Computed values

CoNiCuAl2 (P3m1), +3% shear strain between [0001] and [1-100] / DFT (r2SCAN) / calculated band-gap energy: 0.00 eV
Ti3Pt2NiGa3 intermetallic (P-62m) / hybrid DFT (HSE06) / calculated band-gap energy: 0.00 eV
wurtz-kesterite Ag2S4SiZn, [001] axis strained uniaxially by -1% / v2-sregTM / calculated band-gap energy: 1.95 eV; vs experiment: unstrained Ag2S4SiZn (Pc): optical gap 3.28 eV
gallium monochloride (Cmcm), [001] axis strained uniaxially by +1.6% / HSE06+D3(BJ) (remark: doubtful: it relaxed to a cell whose proportions differ from the given one's by over 8%) / calculated band-gap energy: 1.18 eV
AsIn4P2Sb (P3m1), -3% isotropic strain within the (0001) plane / DFT (r2SCAN) / calculated band-gap energy: 0.00 eV
Ag2CdZrS4 (I-42m), -1% biaxial strain in the (100) plane / DD-r2SCANH / calculated band-gap energy: 2.68 eV
niobium rhodium tin antimonide (Nb4Rh4Sn3Sb) (P-43m), -0.5% isotropic strain within the (111) plane / TM / calculated band-gap energy: 0.00 eV
copper cadmium gallium selenide (CuCd2GaSe4) (I-42m) / GW (G0W0 from r2SCAN) / calculated band-gap energy: 0.80 eV
Y3LuO6 (P3m1), on the lattice of La3LuO6 / DD-RSH-CAM / calculated band-gap energy: 6.17 eV
calcium platinum selenide (CaPtSe6) (P-1) / DFT (PBEsol) / calculated band-gap energy: 0.17 eV
magnesium selenide (MgSe2) (C2/m) / optPBE-vdW (remark: doubtful: it relaxed to a cell whose proportions differ from the given one's by over 8%) / calculated band-gap energy: 0.00 eV
W2RhAg (I4/mmm) / hybrid DFT (HSE06) / calculated band-gap energy: 0.00 eV